Computed values

Within PBEsol+DMFT, Cu6 Pd1 Pt5 [#10] is found to have a largest persistent d-electron local moment in the paramagnet of 0.035 μ_B, an instantaneous d-shell moment (maximum over sites) of 0.650 μ_B and a QP mass enhancement of 1.003.
Fe3 Ni1 Pt2 [#123] was studied in PBEsol+DMFT, where its largest persistent d-electron local moment in the paramagnet equals 2.605 μ_B and its instantaneous d-shell moment (maximum over sites) equals 2.827 μ_B.
A neutral In interstitial (In_i) in In1 Mn1 S3 Ti1 [#63] (36-atom host supercell) was studied in PBEsol+DMFT (remark: not the ground state), where its largest persistent d-electron local moment in the paramagnet equals 2.974 μ_B and its instantaneous d-shell moment (maximum over sites) equals 3.267 μ_B.
Within PBEsol+DMFT, Ti2Ni-type Hf2Rh is found to have a largest persistent d-electron local moment in the paramagnet of 0.006 μ_B and an instantaneous d-shell moment (maximum over sites) of 1.241 μ_B.
Nb8CN3 [P-3m1] was studied in PBEsol+DMFT, where its largest persistent d-electron local moment in the paramagnet equals 0.090 μ_B and its instantaneous d-shell moment (maximum over sites) equals 1.684 μ_B.
Within PBEsol+DMFT, the (110) surface of Mn2FeSn [F-43m] (4.2 Å film) is found to have a largest persistent d-electron local moment in the paramagnet of 3.938 μ_B and an instantaneous d-shell moment (maximum over sites) of 4.010 μ_B.
Neutral Nb on the Pd site (Nb_Pd) in Fe4 Nb1 Pd1 [#216] (24-atom host supercell) was studied in PBEsol+DMFT, where its largest persistent d-electron local moment in the paramagnet equals 1.281 μ_B and its instantaneous d-shell moment (maximum over sites) equals 2.149 μ_B.
Ge1 Ni1 V1 [#11] was studied in PBEsol+DMFT, where its largest persistent d-electron local moment in the paramagnet equals 0.162 μ_B, its instantaneous d-shell moment (maximum over sites) equals 1.863 μ_B and its QP mass enhancement equals 1.337.
The (10-10) surface of Co1 Se2 Ti6 [#189] (17.8 Å thick) was studied in PBEsol+DMFT, where its largest persistent d-electron local moment in the paramagnet equals 0.684 μ_B, its instantaneous d-shell moment (maximum over sites) equals 1.760 μ_B and its QP mass enhancement equals 1.420.
Nb1 Pt2 [#71] was studied in PBEsol+DMFT, where its largest persistent d-electron local moment in the paramagnet equals 0.092 μ_B, its instantaneous d-shell moment (maximum over sites) equals 1.720 μ_B and its QP mass enhancement equals 1.059.
Within PBEsol+DMFT, Ca2 Ir4 Ni1 P3 [#115] is found to have a largest persistent d-electron local moment in the paramagnet of 0.179 μ_B and an instantaneous d-shell moment (maximum over sites) of 1.033 μ_B.
The (10-10) surface of B1 Fe1 Ta1 [#189] (15.3 Å thick) was studied in PBEsol+DMFT, where its largest persistent d-electron local moment in the paramagnet equals 0.519 μ_B, its instantaneous d-shell moment (maximum over sites) equals 1.894 μ_B and its QP mass enhancement equals 1.448.
Within PBEsol+DMFT, a Cl dopant on an O site (Cl_O) (4-fold site) in As2 Ni2 O8 Sr1 [#148] (on 1 of 32 sublattice sites) is found to have a largest persistent d-electron local moment in the paramagnet of 1.872 μ_B and an instantaneous d-shell moment (maximum over sites) of 1.907 μ_B.
Within PBEsol+DMFT, the (100) surface of Ir1 Nb4 Ti4 [#139] (9.6 Å thick) is found to have a largest persistent d-electron local moment in the paramagnet of 0.210 μ_B, an instantaneous d-shell moment (maximum over sites) of 1.815 μ_B and a QP mass enhancement of 1.168.
The (100) surface of Ni1 Si2 Y1 Zn1 [#119] (5.9 Å thick) was studied in PBEsol+DMFT, where its largest persistent d-electron local moment in the paramagnet equals 0.075 μ_B, its instantaneous d-shell moment (maximum over sites) equals 0.980 μ_B and its QP mass enhancement equals 1.099.
A neutral vacancy on the O sublattice (V_O) (next to 1 Au and 2 Mn) in Au1 Mn1 O3 [#11] (30-atom host supercell) was studied in PBEsol+DMFT (remark: not the ground state), where its largest persistent d-electron local moment in the paramagnet equals 3.932 μ_B and its instantaneous d-shell moment (maximum over sites) equals 4.018 μ_B.
Within PBEsol+DMFT, Ga1 Pd14 V1 [#123] is found to have a largest persistent d-electron local moment in the paramagnet of 0.982 μ_B and an instantaneous d-shell moment (maximum over sites) of 2.102 μ_B.
A Ti dopant on a Cd site (Ti_Cd) in wurtzite CdSe [#186] (5.56% Ti-doped) was studied in PBEsol+DMFT, where its largest persistent d-electron local moment in the paramagnet equals 1.926 μ_B and its instantaneous d-shell moment (maximum over sites) equals 2.115 μ_B.
Fe6 Ni2 Pd1 Pt1 [#99] was studied in PBEsol+DMFT, where its largest persistent d-electron local moment in the paramagnet equals 2.552 μ_B and its instantaneous d-shell moment (maximum over sites) equals 2.771 μ_B.
Within PBEsol+DMFT, a neutral vacancy on the Co sublattice (V_Co) in Co4 Mg1 Zr1 [#216] (24-atom host supercell) is found to have a largest persistent d-electron local moment in the paramagnet of 0.515 μ_B and an instantaneous d-shell moment (maximum over sites) of 1.516 μ_B.
Al3 Mo1 O12 W2 [#12] was studied in PBEsol+DMFT, where its largest persistent d-electron local moment in the paramagnet equals 0.682 μ_B and its instantaneous d-shell moment (maximum over sites) equals 1.611 μ_B.
Within PBEsol+DMFT, SrVO3 [P21/m] is found to have a largest persistent d-electron local moment in the paramagnet of 1.000 μ_B and an instantaneous d-shell moment (maximum over sites) of 1.580 μ_B.
Within PBEsol+DMFT, Mn1 Ni4 Pd1 [#99] is found to have a largest persistent d-electron local moment in the paramagnet of 3.692 μ_B and an instantaneous d-shell moment (maximum over sites) of 3.822 μ_B.
A Ru dopant on a Fe site (Ru_Fe) (site 5 of 5) in Co7 Fe5 [#156] (20% Ru-doped) was studied in PBEsol+DMFT, where its largest persistent d-electron local moment in the paramagnet equals 1.331 μ_B and its instantaneous d-shell moment (maximum over sites) equals 2.213 μ_B.
The (100) surface of Mg1 O6 Rh1 Sr2 [#87] (5.5 Å thick) was studied in PBEsol+DMFT (remark: not the ground state), where its largest persistent d-electron local moment in the paramagnet equals 0.765 μ_B and its instantaneous d-shell moment (maximum over sites) equals 1.588 μ_B.
Within PBEsol+DMFT, 2H-BaNiO3 is found to have a largest persistent d-electron local moment in the paramagnet of 0.050 μ_B and an instantaneous d-shell moment (maximum over sites) of 1.181 μ_B.
A neutral vacancy on the Ti sublattice (V_Ti) (site 1 of 2) in Ir3 Rh3 Ti2 [#187] (24-atom host supercell) was studied in PBEsol+DMFT, where its largest persistent d-electron local moment in the paramagnet equals 0.072 μ_B and its instantaneous d-shell moment (maximum over sites) equals 1.561 μ_B.
Within PBEsol+DMFT, Mn substituting for Cu in Cu2TlAlSe4 [I-42m] (1 in 8) is found to have a largest persistent d-electron local moment in the paramagnet of 4.784 μ_B and an instantaneous d-shell moment (maximum over sites) of 4.808 μ_B.
Within PBEsol+DMFT, the (010) surface of Ru1 Sb1 [#62] (3.8 Å thick) is found to have a largest persistent d-electron local moment in the paramagnet of 0.251 μ_B, an instantaneous d-shell moment (maximum over sites) of 1.520 μ_B and a QP mass enhancement of 1.316.
Within PBEsol+DMFT, K1 S2 Ti1 [#160] is found to have a largest persistent d-electron local moment in the paramagnet of 0.447 μ_B, an instantaneous d-shell moment (maximum over sites) of 1.539 μ_B and a QP mass enhancement of 1.496.
Within PBEsol+DMFT, Al3 Co2 Mn1 [#123] is found to have a largest persistent d-electron local moment in the paramagnet of 1.985 μ_B and an instantaneous d-shell moment (maximum over sites) of 2.580 μ_B.
A Mn dopant on a Fe site (Mn_Fe) in Fe1 Ir2 Mg1 [#123] (on 1 of 8 sublattice sites) was studied in PBEsol+DMFT, where its largest persistent d-electron local moment in the paramagnet equals 1.826 μ_B and its instantaneous d-shell moment (maximum over sites) equals 2.581 μ_B.